When substitutional Al at the N site in an amorphous HfO2 stack between TiN(001) electrodes (2.6 Å from the electrode's outer plane at interface 1, at a site bonded to 5 Ti, 8.6×10¹³ per cm²) is calculated with DFT (PBEsol) (remark: one site in one model; the defect moves or rebonds away from this site; includes a wider rearrangement of the stack; not checked against measurements), the formation energy at the electrode's Fermi level (against fcc Al and N2 molecules) is 2.88 eV.

We ran HSE06 hybrid DFT on N-site C in wurtzite aluminium nitride in P6_3mc (neutral, 1 unpaired electron) (remark: from a small supercell, whose images affect the defect strongly) and found that its smallest eigenvalue of the on-site force-constant matrix of C is 13.4 eV/Å², its middle eigenvalue of the on-site force-constant matrix of C is 17.0 eV/Å² and its maximum principal value of the onsite force-constant tensor Φii of the carbon atom is 21.2 eV/Å².

When an unsupported 8-cation-layer HfO2 (111) slab cleaved from the monoclinic P21/c phase (bare) is calculated with LDA on r2SCAN+rVV10 geometries (remark: not checked against measurements), the surface energy σ (mean of both faces) is 1.6 J m-2, the energy with respect to the bulk monoclinic (P21/c) phase is 311.8 meV per cation and the magnitude of the vacuum potential step across the slab is 0.00 eV.

When a freestanding anatase-phase (I41/amd) TiO2 nanosheet with (100) faces and 9 cation layers (bare) is calculated with r2SCAN+rVV10 (remark: not checked against measurements), the average cation Bader charge in cation layer 1 from the surface (averaged over both surfaces) is 2.28 e, the average cation Bader charge in cation layer 2 from the surface (averaged over both surfaces) is 2.33 e, the average cation Bader charge in cation layer 3 from the surface (averaged over both surfaces) is 2.37 e, the average cation Bader charge in cation layer 4 from the surface (averaged over both surfaces) is 2.36 e and the average cation Bader charge in cation layer 5 from the surface (averaged over both surfaces) is 2.37 e.

When an In atom (with a share of the trapped electrons; neighbours O at 2.15, 2.31, 2.35 and 2.40 Å; nearest metal Zn at 2.76 Å; 4.5 Å from the defect) at interstitial H (charge -1; as a hydroxyl; nearest metals Zn at 2.4 Å, Zn at 2.6 Å, In at 2.7 Å, In at 2.7 Å and Zn at 2.8 Å) in amorphous In-Ga-Zn-O (In:Ga:Zn = 2:1:3) is calculated with HSE06 on r2SCAN geometries (remark: such values missed their lab check, which had only other elements; a learned potential made the glass; it may ionize in a larger cell; metals trap two of the electrons, and in HSE06 such forms are almost never as stable as charge +1; includes a lasting rearrangement of the glass), the QCC C_Q for In-115 is -364 MHz and the η (EFG) is 0.25.

When a shorted metal-ferroelectric-metal structure of Pca2_1 Hf0.5Zr0.5O2(001) with N-terminated MoN(0001) as top and bottom electrodes (8 cation planes thick, ordered alloy, NiAs-type MoN strained to fit the film, abrupt single-domain model, polarization counted from cubic fluorite) is calculated with r2SCAN+rVV10 (remark: not checked against measurements), the bulk value of the average out-of-plane cation–anion polar shift is 0.29 Å.

We ran B3LYP-D4/C-PCM with no outer waters on [Cu(C2H3N)(H2O)3]+ in water (distorted tetrahedral, singlet, ligand bound by 1 N; ligand, in any protonation state: acetonitrile) and found that its interatomic distance from Cu to the ligand's N donor atom is 1.887 Å, its distance from Cu to the nearest coordinated water oxygen is 2.180 Å and its longest Cu–OH2 bond length is 2.187 Å.

When migration of atomic fluorine into the Mo(321) stepped surface (1.8 F atoms/nm², from its most stable site up to 2.15 Å deep to that 2.15 to 4.3 Å deep) is calculated with BEEF-vdW + harmonic transition-state theory on rescaled rev-vdW-DF2 geometries and vibrations (remark: not checked against measurements; a host atom moved far off its site), the rate constant at 200 °C expressed as log₁₀(k/s⁻¹) is 4.4, the rate constant at 300 °C expressed as log₁₀(k/s⁻¹) is 5.8 and the rate constant at 400 °C expressed as log₁₀(k/s⁻¹) is 6.8.

We ran r2SCAN+rVV10//rev-vdW-DF2 on breakdown of CCHCHCCHC* into CCHCHC* and CHC* on an Rh(111) surface carrying a preadsorbed O layer of 6.0 atoms per nm² (1.01 nm² cell) (remark: the same calculation in rev-vdW-DF2 missed its lab check on clean surfaces' barriers; the slab's lower magnetic state isn't used) and found that its activation energy from the adsorbed reactant is 1.82 eV, its reverse activation barrier from the separately adsorbed products is 1.27 eV and its ETS(covered) − ETS(clean), both relative to the gas phase is 1.61 eV.

When HfCl4 adsorbed on a full inhibitor layer of pyridine (bound by pyridine → C5H4N* + H*; 3.8 per nm²) on bare TiSi2 (C54) (001) (1.57 nm² cell) is calculated with r2SCAN+rVV10 (remark: the slab has a lower form), the nearest-neighbour distance from the molecule's Hf to inhibitor C is 2.71 Å, the z-position of the precursor Hf relative to the top heavy atom of the undisturbed layer is 0.9 Å and the Bader net charge of the adsorbate is -0.13 e.

When a free pair of neutral chlorine and cesium atoms (lowest electronic state found, relative to the separate atoms) is calculated with scalar-relativistic PBE0 (remark: not checked against measurements), the pair potential V(r) at r = 2 Å is 1.499 eV, the pair potential V(r) at r = 2.2 Å is -1.742 eV and the pair potential V(r) at r = 2.4 Å is -3.408 eV.

When tetrakis(dimethylamido)hafnium adsorbed on a full inhibitor layer of HCOOH (bound by HCOOH + NH2* → CHO2* + NH3; 4.3 per nm²), less one molecule per cell, on amorphous Si3N4 surface with 4.3 NH2 nm⁻² and 4.3 NH nm⁻² (1.16 nm² cell) is calculated with transition-state theory on r2SCAN+rVV10 (remark: not checked against measurements; one patch of a glass that a learned potential made; the slab has a lower form; with estimated vibrations), the activation energy for molecular desorption from the Arrhenius equation at 250 °C is 1.08 eV, the log10(A_des / s⁻¹) for molecular desorption at 250 °C is 22.8, the base-10 logarithm of the rate constant for desorption of the intact molecule in s⁻¹ at 150 °C is 9.9 and the base-10 logarithm of the rate constant for desorption of the intact molecule in s⁻¹ at 250 °C is 12.3.

We ran HSE06 on r2SCAN+rVV10 geometries on rutile TiO2 with 1 Ca for Ti and 2 interstitial H in 8 formula units (lowest arrangement found, stress-free, space group Cm) (remark: not checked against measurements) and found that its calculated band-gap energy is 3.9 eV.

When Se-site P in sphalerite zinc(II) selenide is calculated with HSE06 hybrid DFT (remark: a further charge may be stable; not checked against measurements), the highest stable charge state is 0.00 e and the lowest stable charge state is -1 e.

When the reaction O-H* + PH3 → O-PH2* + H2 on a-Si2N2O (NH2: 1.7 nm⁻², OH: 3.4 nm⁻², NH: 3.4 nm⁻²) (1.18 nm² cell) is calculated with HSE06-D3(BJ)//r2SCAN+rVV10 (remark: r2SCAN+rVV10 missed its lab check on barriers; its edge-sharing tetrahedra may be unusually reactive; one patch of a glass that a learned potential made; the slab has a lower form), the Ea from the adsorbed state is 2.73 eV and the transition-state energy relative to the separated reactants is 2.32 eV.

When hydrogen trapped by the niobium vacancy in niobium(IV) carbide in Fm-3m (H next to 1 C) is calculated with r2SCAN meta-GGA, the partial charge on hydrogen from Bader analysis is 0.08 e and the V_Bader(H) is 3.5 Å³.